r²SCAN-D4//ωB97X-D3(BJ) run on gaseous SeH(NHtBu), name: (tert-butylamido)hydridoselenium (remark: not checked against measurements) finished: IE_v = 8.67 eV, adiabatic electron affinity (optimised anion fragmented but still loosely held together) = 0.58 eV, anion VDE (anion is a weakly bound complex of fragments) = 2.57 eV
CCSD(T)//ωB97X-D3(BJ) run on gaseous ZnCl(NC4H8), name: chloro(pyrrolidino)zinc (remark: not checked against measurements) finished: IE_v = 8.09 eV, adiabatic IP = 7.69 eV, electron affinity (adiabatic) = 0.54 eV, VDE of the anion = 1.82 eV
B2GP-PLYP-D3(BJ)//ωB97X-D3(BJ) run on gaseous Fe(cod), name: (1,5-cyclooctadiene)iron (remark: not checked against measurements) finished: IE_v = 5.01 eV, adiabatic IP = 4.74 eV
ωB97M-V//ωB97X-D3(BJ) run on gaseous Cr(C2Me2)(CO)4, name: (2-butyne)tetracarbonylchromium (remark: not checked against measurements) finished: IE_v = 7.48 eV, vertical EA = 0.44 eV, electron affinity (adiabatic) = 0.87 eV, VDE of the anion = 1.40 eV
CCSD(T)//ωB97X-D3(BJ) run on gaseous TaCl5(AsH3), name: (arsine)pentachlorotantalum (remark: not checked against measurements) finished: IE_v = 10.45 eV, vertical EA = 2.09 eV, electron affinity (adiabatic) = 2.44 eV, VDE of the anion = 2.73 eV
ωB97M-V//ωB97X-D3(BJ) run on gaseous W(O)Et4, name: tetraethyloxotungsten (remark: not checked against measurements) finished: IE_v = 8.58 eV, adiabatic ionization energy (rearranged cation) = 6.88 eV, vertical EA = 0.76 eV, electron affinity (adiabatic) = 1.93 eV, VDE of the anion = 2.15 eV
B2GP-PLYP-D3(BJ)//ωB97X-D3(BJ) run on gaseous Co(acac)(C4H6), name: (acetylacetonato)(butadiene)cobalt (remark: not checked against measurements) finished: IE_v = 6.92 eV
r²SCAN-D4//ωB97X-D3(BJ) run on gaseous La(allyl)3, name: tris(allyl)lanthanum (remark: not checked against measurements) finished: IE_v = 6.80 eV, adiabatic IP = 6.67 eV, electron affinity (adiabatic) = 0.47 eV, VDE of the anion = 0.56 eV
B2GP-PLYP-D3(BJ)//ωB97X-D3(BJ) run on gaseous V(iPr)Cl3, name: trichloro(isopropyl)vanadium (remark: not checked against measurements; spin-contaminated; this method's vertical and adiabatic electronic energies are in an impossible order, so at least one is poor) finished: IE_v = 7.83 eV, adiabatic ionization energy (rearranged cation) = 8.16 eV
PBE0-D3(BJ)//ωB97X-D3(BJ) run on gaseous Fe(OAc)3, name: tris(acetato)iron (remark: not checked against measurements) finished: IE_v = 9.62 eV, adiabatic IP = 9.12 eV, vertical EA = 1.75 eV, electron affinity (adiabatic) = 2.41 eV, VDE of the anion = 3.12 eV
ωB97M-V//ωB97X-D3(BJ) run on gaseous Zr(GeH3)(NMe2)3, name: tris(dimethylamido)(germyl)zirconium (remark: not checked against measurements) finished: IE_v = 8.01 eV, adiabatic IP = 7.38 eV, electron affinity (adiabatic) = 0.21 eV, VDE of the anion = 0.69 eV
B2GP-PLYP-D3(BJ)//ωB97X-D3(BJ) run on gaseous InCl2(hmds), name: (bis(trimethylsilyl)amido)dichloroindium (remark: not checked against measurements) finished: IE_v = 8.95 eV, adiabatic IP = 8.38 eV, vertical EA = 0.36 eV, electron affinity (adiabatic) = 1.96 eV, VDE of the anion = 3.17 eV
CCSD(T)//ωB97X-D3(BJ) run on gaseous GeMe2(CF3), name: dimethyl(trifluoromethyl)germanium (remark: not checked against measurements) finished: IE_v = 8.35 eV, adiabatic IP = 7.30 eV, vertical EA = 1.34 eV, electron affinity (adiabatic) = 2.11 eV, VDE of the anion = 2.72 eV
ωB97M-V//ωB97X-D3(BJ) run on gaseous SiCl3(hmds), name: (bis(trimethylsilyl)amino)trichlorosilane (remark: not checked against measurements) finished: IE_v = 9.38 eV, adiabatic IP = 8.78 eV, electron affinity (adiabatic) = 0.37 eV, VDE of the anion = 2.60 eV
PBE0-D3(BJ)//ωB97X-D3(BJ) run on gaseous Y(NHMe)3, name: tris(methylamido)yttrium (remark: not checked against measurements) finished: IE_v = 7.27 eV, adiabatic IP = 7.15 eV, electron affinity (adiabatic) = 0.32 eV, VDE of the anion = 0.62 eV
ωB97M-V//ωB97X-D3(BJ) run on gaseous PH2(NiPr2), name: (diisopropylamino)phosphine (remark: not checked against measurements) finished: IE_v = 8.13 eV